{"formula": "Cs3Rb3H3BrCl2", "sg": "Cm", "xc": "AM05", "electron band mass [m₀]": 0.49}
{"formula": "Zn₂Ge₂P₂SbAs", "sg": "P1", "case": "+2.4% biaxial strain in the (001) plane, other dimensions held", "xc": "DFT (PBEsol)", "softest optical mode frequency at q = 0 (negative if unstable) [1/cm]": 71.77}
{"formula": "ScSbSe3", "sg": "P21/m", "case": "-1% uniaxial strain along [100]", "xc": "DFT-LDA", "strain energy Es [meV atom⁻¹]": 0.628, "uniaxial tensile stress (negative in compression) [GPa]": -0.809}
{"formula": "iron dioxide (FeO₂)", "sg": "P4₂/mnm", "xc": "DFT (PBEsol)", "remark": "not the ground state; doubtful", "DOS within ~0.4 eV of EF [states/eV per atom]": 0.910, "maximum zone-centre phonon frequency ω_max of the modelled cell [1/cm]": 787.1}
{"formula": "FeTaO4", "sg": "I-4m2", "xc": "HSE06 hybrid DFT", "computed band-gap energy [eV]": 3.5}
{"formula": "Al₅P₂AsSb₂", "sg": "R3m", "case": "-3% biaxial strain in the (0001) plane, other dimensions held", "xc": "DFT (PBEsol)", "remark": "without LO-TO splitting", "highest-frequency Γ mode without LO–TO splitting [1/cm]": 450}
{"formula": "KNbSe₃ (potassium niobium selenide)", "sg": "R-3", "xc": "mTASK", "electron band mass [m₀]": 1.69}
{"formula": "HfVGe", "sg": "P4/nmm", "xc": "DFT (PBEsol)", "(ρλ)_c [10⁻¹⁶ Ω m²]": 32.43}